DFT results

At the rev-vdW-DF2//r2SCAN+rVV10 level, the etch step (*N)2(*NH)SiCl + HCl(g) + H2O(g) → (*N)(*NH)SiCl2 + *NH + H2O(g) (HCl breaking the Si-N back bond (to *N), with H2O as the proton's relay) on β-Si3N4(0001) with 6.0 NH2 and 6.0 NH per nm² (1.50 nm² cell) (remark: r2SCAN+rVV10 missed its lab check on barriers; a higher saddle may lie on the way) shows an E$_{TS}$ (relative to separated reactants) of 1.35 eV and a reverse activation barrier measured from an intermediate state of 0.21 eV.

According to r2SCAN+rVV10, the reaction Se-Se + HCl → Se-Cl + H-Se of one molecule with one Se-Se bond in GeSe$_2$ (amorphous) (min. found across such bonds) (remark: barely checked against measurements; a learned potential made the glass; probably about 0.2 eV too low, to judge by coupled cluster on molecules; the attacked bond doesn't fully break) has a barrier height ΔE‡ relative to the infinitely separated molecule and glass of 0.97 eV.

According to rev-vdW-DF2 on r2SCAN+rVV10 geometries, the reaction Si-O + NH3 → Si-NH2 + H-O of one molecule with one Si-O bond in densified amorphous SiO2 (mean over 3 typical bonds) (remark: barely checked against measurements; the glass is a bond-switching model; probably about 0.2 eV too low, to judge by coupled cluster on molecules; at some sites the attacked bond doesn't fully break; at some sites a higher saddle may lie on the way) has a barrier height ΔE‡ relative to the infinitely separated molecule and glass of 2.27 eV.

According to r2SCAN+rVV10, the reaction Ge-S + NH3 → Ge-NH2 + H-S of one molecule with one Ge-S bond in GeS$_2$ (amorphous) (scissile bond of 2.42 Å chosen to give a low-energy product, attacked Ge center 2-fold coordinated by S, departing S 2-fold by Ge with a bond angle of 89°) (remark: barely checked against measurements; a learned potential made the glass; probably about 0.2 eV too low, to judge by coupled cluster on molecules; the highest of 2 saddles; includes a lasting rearrangement of the glass) has a barrier height ΔE‡ relative to the infinitely separated molecule and glass of 0.33 eV.

According to r2SCAN+rVV10, the reaction Si-O + HBr → Si-Br + H-O of one molecule with one Si-O bond in a-SiO$_2$ (1 OH per 6 Si, Si$_{36}$O$_{75}$H$_6$ supercell) (scissile bond of 1.61 Å chosen to give a low-energy product, attacked Si center 4-fold coordinated by O, departing O 2-fold by Si with a bond angle of 141°) (remark: barely checked against measurements; the glass is a bond-switching model; probably about 0.2 eV too low, to judge by coupled cluster on molecules) has a barrier height ΔE‡ relative to the infinitely separated molecule and glass of 1.03 eV and a transition-state energy above the molecule's lowest state beside the bond of 1.19 eV.

According to rev-vdW-DF2 on r2SCAN+rVV10 geometries, the reaction Si-O + H2S → Si-SH + H-O of one molecule with one Si-O bond in HfSiO$_4$ (amorphous) (one 1.61 Å site chosen for low transition-state and product energies, attacked Si having 4 O nearest neighbours, leaving O having 1 Si and 1 Hf, at an angle of 137° to the bond) (remark: barely checked against measurements; a learned potential made the glass; other bonds change too; probably about 0.2 eV too low, to judge by coupled cluster on molecules; the search is unsure in glasses with a metal; the highest of 2 saddles; the attacked bond doesn't fully break; a higher saddle may lie on the way) has a barrier height ΔE‡ relative to the infinitely separated molecule and glass of 0.09 eV.

At the r2SCAN on r2SCAN+rVV10 geometries level, the reaction Si-H + HBr → Si-Br + H2 of one molecule with one Si-H bond in amorphous SiC:H with a hydrogen content of 42 at.% (simulation cell Si$_{40}$C$_{44}$H$_{60}$) (typical Si–H bond (1.48 Å), Si coordinated by 1 H + 1 C + 2 Si, leaving H bonded to 1 Si) (remark: barely checked against measurements; the glass is a bond-switching model; probably about 0.2 eV too low, to judge by coupled cluster on molecules; the highest of 2 saddles; includes a lasting rearrangement of the glass; a higher saddle may lie on the way) shows a barrier height ΔE‡ relative to the infinitely separated molecule and glass of 2.13 eV.

At the PBE0-D3(BJ) on r2SCAN+rVV10 geometries level, the reaction Si-O + H2S → Si-SH + H-O of one molecule with one Si-O bond in amorphous Si2N2O (lowest found in a search over such bonds) (remark: barely checked against measurements; a learned potential made the glass; probably about 0.2 eV too low, to judge by coupled cluster on molecules; the attacked bond doesn't fully break) shows a barrier height ΔE‡ relative to the infinitely separated molecule and glass of 0.53 eV.

At the PBE0-D3(BJ) on r2SCAN+rVV10 geometries level, the reaction Si-N + HCl → Si-Cl + H-N of one molecule with one Si-N bond in Si$_4$O$_5$N$_2$ (amorphous) (single representative site, d(Si–N) = 1.73 Å, attacked Si coordination: 2 O + 2 N, leaving N coordination: 3 Si, ∠Si–N–Si = 123° and 125° to the breaking bond) (remark: barely checked against measurements; a learned potential made the glass; probably about 0.2 eV too low, to judge by coupled cluster on molecules; the attacked bond doesn't fully break; a higher saddle may lie on the way) shows a barrier height ΔE‡ relative to the infinitely separated molecule and glass of 1.15 eV and a transition-state energy above the molecule's lowest state beside the bond of 0.76 eV.

At the r2SCAN+rVV10 level, the reaction Si-N + H2 → Si-H + H-N of one molecule with one Si-N bond in Hf$_2$Si$_2$O$_5$N$_2$ (amorphous) (average of 3 typical bonds) (remark: barely checked against measurements; a learned potential made the glass; probably about 0.2 eV too low, to judge by coupled cluster on molecules; the search is unsure in glasses with a metal; many such bonds gave no path; at some sites the attacked bond doesn't fully break; at some sites a higher saddle may lie on the way) shows a barrier height ΔE‡ relative to the infinitely separated molecule and glass of 2.65 eV and a transition-state energy above the molecule's lowest state beside the bond of 2.52 eV.

According to r2SCAN+rVV10, the reaction Mg-O + H2 → Mg-H + H-O of one molecule with one Mg-O bond in MgSiO$_3$ (amorphous) (bond length 2.02 Å, site chosen for a low product, attacked atom Mg (5 O), leaving atom O (1 Si, 2 Mg, at 91° and 137° to the bond)) (remark: barely checked against measurements; a learned potential made the glass; other bonds change too; probably about 0.2 eV too low, to judge by coupled cluster on molecules; the search is unsure in glasses with a metal; counted from a lower form of the glass) has a barrier height ΔE‡ relative to the infinitely separated molecule and glass of 2.20 eV.

According to r2SCAN+rVV10, the reaction Ge-Ge + H2 → Ge-H + H-Ge of one molecule with one Ge-Ge bond in GeSe (amorphous) (at one 2.5 Å bond picked for a low product, with the attacked Ge bonded to 3 Se and 1 Ge, and the leaving Ge to 4 Ge at angles of 82°, 107° and 112° to the bond) (remark: barely checked against measurements; a learned potential made the glass; probably about 0.2 eV too low, to judge by coupled cluster on molecules) has a barrier height ΔE‡ relative to the infinitely separated molecule and glass of 1.88 eV and a transition-state energy above the molecule's lowest state beside the bond of 1.50 eV.

According to r2SCAN on r2SCAN+rVV10 geometries, the reaction C=C + HBr → C(Br)-CH of one molecule with one C=C bond in hydrogenated amorphous carbon (a-C:H) with 36% H (modelled as C96H54) (lowest found in a search over such bonds) (remark: barely checked against measurements; the glass is a bond-switching model; probably about 0.2 eV too low, to judge by coupled cluster on molecules) has a barrier height ΔE‡ relative to the infinitely separated molecule and glass of 0.72 eV.

At the rev-vdW-DF2 on r2SCAN+rVV10 geometries level, the reaction Si-O + CH3OH → Si-OCH3 + H-O of one molecule with one Si-O bond in BPSG oxide with atomic ratios B/Si = 3/14 and P/Si = 2/14 (simulation cell Si$_{28}$B$_6$P$_4$O$_{75}$) (at one 1.63 Å bond selected for a low transition-state energy, attacked Si coordinated by 4 O, leaving O by 1 P and 1 Si, Si–O–P angle 151°) (remark: barely checked against measurements; the glass is a bond-switching model; probably about 0.2 eV too low, to judge by coupled cluster on molecules) shows a barrier height ΔE‡ relative to the infinitely separated molecule and glass of 0.32 eV and a transition-state energy above the molecule's lowest state beside the bond of 0.83 eV.

At the PBE0-D3(BJ) on r2SCAN+rVV10 geometries level, the reaction Sn-O + H2O → Sn-OH + H-O of one molecule with one Sn-O bond in SnO$_2$ (amorphous) (min. found across such bonds) (remark: barely checked against measurements; a learned potential made the glass; probably about 0.2 eV too low, to judge by coupled cluster on molecules; the search is unsure in glasses with a metal; the molecule may have easier ways to react; the attacked bond doesn't fully break) shows a barrier height ΔE‡ relative to the infinitely separated molecule and glass of -0.78 eV.